DFT results

1. CaAs2Se4 [R-3m]: DFT-r2SCAN net moment 0.0 μB per atom
2. moissanite-6H (SiC): DFT-r2SCAN density 3.22 g/cm³, energy above competing phases -300 meV/atom, cohesive energy 6.44 eV/atom [measured: density 3.2 g/cm³ (α (6H)), cohesive energy 6.34 eV per atom (6H)]
3. Cu5O4F [P2_1/m, #11]: DFT-r2SCAN largest atomic moment 0.64 μB, magnetisation 0.00 T, size of the spin polarisation at Fermi level 0.00 %, lead of parallel spins over the best other order -34 meV per magnetic atom
4. CoRuWTe6 [P-1, #2], no spin: r²SCAN+rVV10 energy of formation -0.2 eV per atom
5. Ni3MnO6 [R3, #146]: r²SCAN+U volume 9 Å³ per atom
6. La3GaP4 [P2/m, #10]: r²SCAN+rVV10 net moment 0.0 μB per atom
7. Li2C2O4·10H2O [P-1, #2]: DFT-HSE06 calculated band gap 5.5 eV
8. Be3Al2C3 [R3m, #160]: the RPA on formation and cohesion (on r²SCAN's orbitals) formation energy by the RPA -0.23 eV per atom, cohesive energy by the RPA 4.90 eV per atom